1. AgCl2Li in #59: PBEsol hole effective mass m_h* harmonically averaged over directions 0.962 m0, G_Hill 12.66 GPa, Young's modulus (Voigt–Reuss–Hill average) 34.60 GPa, maximum phonon frequency at Γ (simulation cell) 261.7 cm-1, Poisson's ratio from the Hill-averaged bulk and shear moduli 0.366, polycrystalline longitudinal sound velocity 3.801 km/s
2. Sb4SSe2Te3, sheet: PBEsol (remark: doubtful) conduction band minimum below the vacuum level 4.22 eV
3. t-O2Zr, Y at the Zr position (YZr), 1/8 substitution: LDA substitution energy E_sub 2.27 eV
4. lonsdaleite Si(10-10) surface, 13.3 Å thick hydrogen-passivated film: PBE ionization potential 4.53 eV